First-principles data

## an isolated pair of neutral Cl and Zr atoms, lowest electronic state found, relative to the separate atoms
scalar-relativistic MP2 results
remark: not checked against measurements
interaction energy (0.35 Å apart): 3410.6 eV
interaction energy (0.4 Å apart): 2445.1 eV
interaction energy (0.45 Å apart): 1739.5 eV
interaction energy (0.5 Å apart): 1266.6 eV
interaction energy (0.6 Å apart): 728.9 eV
interaction energy (0.7 Å apart): 455.1 eV

## an isolated pair of neutral K atoms, lowest electronic state found, relative to the separate atoms
scalar-relativistic ωB97M-V results
remark: not checked against measurements
interaction energy (0.2 Å apart): 7128.0 eV
interaction energy (0.25 Å apart): 4586.1 eV
interaction energy (0.3 Å apart): 3088.6 eV
interaction energy (0.35 Å apart): 2121.4 eV
interaction energy (0.4 Å apart): 1511.1 eV
interaction energy (0.45 Å apart): 1114.0 eV

## isolated neutral Mn–Y diatomic system, lowest electronic state found, relative to the separate atoms
scalar-relativistic PBE0 results
remark: not checked against measurements
interaction energy (2 Å apart): 0.481 eV
interaction energy (2.2 Å apart): -0.023 eV

## isolated neutral Kr–Pd diatomic system, lowest electronic state found, relative to the separate atoms
scalar-relativistic r2SCAN results
remark: not checked against measurements
interaction energy (0.7 Å apart): 810.8 eV
interaction energy (0.8 Å apart): 500.1 eV
interaction energy (0.9 Å apart): 306.5 eV
interaction energy (1 Å apart): 187.9 eV
interaction energy (1.1 Å apart): 116.9 eV
interaction energy (1.2 Å apart): 73.95 eV

## an isolated pair of neutral Se and Sr atoms, lowest electronic state found, relative to the separate atoms
scalar-relativistic LDA results
remark: not checked against measurements
interaction energy (0.7 Å apart): 634.7 eV
interaction energy (0.8 Å apart): 387.7 eV
interaction energy (0.9 Å apart): 249.9 eV
interaction energy (1 Å apart): 165.7 eV
interaction energy (1.1 Å apart): 110.8 eV
interaction energy (1.2 Å apart): 74.11 eV

## an isolated pair of neutral Si and Pt atoms, lowest electronic state found, relative to the separate atoms
scalar-relativistic r2SCAN results
remark: not checked against measurements; lacks spin-orbit coupling, which matters here
interaction energy (0.9 Å apart): 194.1 eV
interaction energy (1 Å apart): 119.7 eV
interaction energy (1.1 Å apart): 73.09 eV
interaction energy (1.2 Å apart): 43.95 eV
interaction energy (1.3 Å apart): 25.14 eV
interaction energy (1.4 Å apart): 13.17 eV

## isolated neutral Y–Sn diatomic system, lowest electronic state found, relative to the separate atoms
scalar-relativistic ωB97M-V results
remark: not checked against measurements
interaction energy (0.3 Å apart): 11408.5 eV
interaction energy (0.35 Å apart): 7836.9 eV
interaction energy (0.4 Å apart): 5418.6 eV
interaction energy (0.45 Å apart): 3845.6 eV
interaction energy (0.5 Å apart): 2827.3 eV
interaction energy (0.6 Å apart): 1636.2 eV

## isolated neutral Fe–Se diatomic system, lowest electronic state found, relative to the separate atoms
scalar-relativistic MP2 results
remark: not checked against measurements
interaction energy (0.9 Å apart): 168.5 eV
interaction energy (1.1 Å apart): 60.54 eV
interaction energy (1.2 Å apart): 36.31 eV
interaction energy (1.5 Å apart): 6.946 eV
interaction energy (1.6 Å apart): 3.175 eV
interaction energy (1.8 Å apart): -0.898 eV

## an isolated pair of neutral Mg and Ba atoms, lowest electronic state found, relative to the separate atoms
scalar-relativistic PBE0 results
remark: not checked against measurements
interaction energy (1.1 Å apart): 89.52 eV
interaction energy (1.2 Å apart): 65.51 eV
interaction energy (1.3 Å apart): 48.01 eV
interaction energy (1.4 Å apart): 34.92 eV
interaction energy (1.5 Å apart): 25.35 eV
interaction energy (1.6 Å apart): 18.45 eV

## isolated neutral Ti–Te diatomic system, lowest electronic state found, relative to the separate atoms
scalar-relativistic PBE0 results
remark: not checked against measurements
interaction energy (2 Å apart): -0.993 eV
interaction energy (2.2 Å apart): -2.966 eV

## isolated neutral Cs–Pb diatomic system, lowest electronic state found, relative to the separate atoms
scalar-relativistic LDA results
remark: not checked against measurements; lacks spin-orbit coupling, which matters here
interaction energy (1.2 Å apart): 167.6 eV
interaction energy (1.3 Å apart): 113.9 eV
interaction energy (1.4 Å apart): 78.61 eV
interaction energy (1.5 Å apart): 54.79 eV
interaction energy (1.6 Å apart): 38.37 eV
interaction energy (1.8 Å apart): 18.75 eV

## isolated neutral Ag–Lu diatomic system, lowest electronic state found, relative to the separate atoms
scalar-relativistic LDA results
remark: not checked against measurements
interaction energy (1.5 Å apart): 22.37 eV
interaction energy (1.6 Å apart): 13.58 eV
interaction energy (1.8 Å apart): 4.142 eV
interaction energy (2 Å apart): 0.050 eV
interaction energy (2.2 Å apart): -1.753 eV
interaction energy (2.4 Å apart): -2.493 eV

## an isolated pair of neutral Te and Pt atoms, lowest electronic state found, relative to the separate atoms
scalar-relativistic Hartree-Fock results
remark: not checked against measurements
interaction energy (0.9 Å apart): 523.8 eV
interaction energy (1 Å apart): 333.0 eV
interaction energy (1.1 Å apart): 214.8 eV

## isolated neutral Na–Tl diatomic system, lowest electronic state found, relative to the separate atoms
scalar-relativistic Hartree-Fock results
remark: not checked against measurements; lacks spin-orbit coupling, which matters here
interaction energy (2.6 Å apart): 0.291 eV
interaction energy (2.8 Å apart): 0.047 eV

## an isolated pair of neutral O and Au atoms, lowest electronic state found, relative to the separate atoms
scalar-relativistic MP2 results
remark: not checked against measurements
interaction energy (0.2 Å apart): 9863.3 eV
interaction energy (0.25 Å apart): 6105.9 eV
interaction energy (0.3 Å apart): 3951.4 eV
interaction energy (0.35 Å apart): 2644.1 eV
interaction energy (0.4 Å apart): 1839.2 eV
interaction energy (0.45 Å apart): 1319.5 eV

## isolated neutral Mg–In diatomic system, lowest electronic state found, relative to the separate atoms
scalar-relativistic LDA results
remark: not checked against measurements
interaction energy (0.2 Å apart): 10536.3 eV
interaction energy (0.25 Å apart): 6474.5 eV
interaction energy (0.3 Å apart): 4276.8 eV
interaction energy (0.35 Å apart): 2982.3 eV
interaction energy (0.4 Å apart): 2123.9 eV
interaction energy (0.45 Å apart): 1527.2 eV